First-principles data

Formula & System & Method & Remark & Kinetic energy of the retained atoms at the end of the 534 fs run [eV] & Rise in the system's potential energy when the run ends at 534 fs [eV] & Heat carried away to the surrounding material via damping during the entire 534 fs simulation [eV] \\
\hline
restructured bare β-Si$_3$N$_4$(0001) surface & one impact of a neutral 25 eV Ar atom, incident along the normal, aimed at a point 0.1 Å from the highest atom, which is N, on a line that passes 0.10 Å from N at the top and 1.47 Å from Si 0.6 Å below the top, slab at 0 K & r2SCAN molecular dynamics & one trajectory, not a mean & 3.43 & 3.71 & 16.89 \\